1. monoclinic HfO2 (#14), Al_Hf-Zr_Hf pair, charge 0, spin 1/2, about C1 symmetry, nucleus: Hf with 7 O at 2.02 to 2.29 Å, 2.29 Å from the atom with the most spin: DD-PBE0 on HSE06 geometries (remark: a lower, rearranged state exists; the isotropic part lacks core polarization) isotropic component of the ¹⁷⁷Hf hyperfine tensor -14.9 MHz, axial part (A∥ − A_iso)/2 of the ¹⁷⁷Hf hyperfine tensor -0.78 MHz